Simulation summary

[optB88-vdW//r²SCAN+rVV10] bare Ru(0001), reaction SiMe3Cl → SiC2H6* + CH3* + Cl* (SiMe3Cl = chlorotrimethylsilane), 1.01 nm² cell (remark: not checked against measurements; other bonds change too): reaction energy to the adsorbed products relative to the separated reactants (annealed surface) = -1.87 eV
[DFT (PBEsol)] BaCu in P63/mmc, r2SCAN lattice parameters and atomic positions (remark: without dispersion, so weakly bound layers or chains may lie too far apart): areal ballistic conductance for transport normal to the (0001) plane = 0.196 ×10¹⁵ S/m², areal ballistic conductance for transport normal to the (10-10) plane = 0.229 ×10¹⁵ S/m², areal ballistic conductance for transport normal to the (11-20) plane = 0.226 ×10¹⁵ S/m², areal ballistic conductance for transport normal to the (10-11) plane = 0.235 ×10¹⁵ S/m²
[LAK on r²SCAN geometries] 3C-SiC (F-43m) with Te on 1.56% of the Si sites (7.6×10²⁰ cm⁻³), periodic array of neutral dopants, at the undoped r2SCAN lattice, no spin-orbit coupling (remark: not checked against measurements): electron Fermi energy (E_F − E_c) from the unperturbed host band structure at the same carrier concentration = 0.627 eV, N(E_F) of the undoped host with rigid bands filled to the same electron concentration = 4e+21 per eV per cm³
[r²SCAN-D4//ωB97X-D3(BJ)] ion-pair production in the gas phase (e + PO(OH)2 → P(OH)2⁺ + O⁻ + e) (remark: not checked against measurements): thermochemical threshold at 0 K = 11.36 eV
[RPBE ΔSCF on r²SCAN+rVV10 geometries] bare (110)-oriented tungsten surface, Cl atom (bonded to 3 W of the surface) of the adsorbed product of the step MoOCl4 → MoOCl3* + Cl*, surface concentration Γ = 0.88 nm⁻² (remark: its lab check passed, but had no case like this; not fully relaxed in its magnetic state; the product may have lower forms): E_B(Cl 2p3/2) (E_F = 0, calibrated to one experimental line) = 199.60 eV
[DFT (PBEsol)] GaAs in F-43m, uniaxial tension along [100] superimposed on a constant hydrostatic pressure of 4 GPa, other stress components relaxed, stress and strain relative to the hydrostatic state: true stress in tension at 1% strain = 0.83 GPa, true stress in tension at 2.5% strain = 2.12 GPa, true stress in tension at 5% strain = 4.43 GPa, true stress in tension at 7.5% strain = 6.83 GPa, true stress in tension at 10% strain = 9.29 GPa, true stress in tension at 12.5% strain = 11.7 GPa
[optB88-vdW//rev-vdW-DF2] the reaction SiCl2OH* → SiClOH* + Cl* on Ru/Si-terminated CsCl-type RuSi(110) (remark: the same calculation in rev-vdW-DF2 missed its lab check): activation energy (E_a) relative to the adsorbed reactant state = 0.65 eV
[ωB97M-V//ωB97X-D3(BJ)] bond cleavage in isolated SrBr⁻ to give Sr + Br⁻ (remark: not checked against measurements): dissociation energy at 0 K = 1.47 eV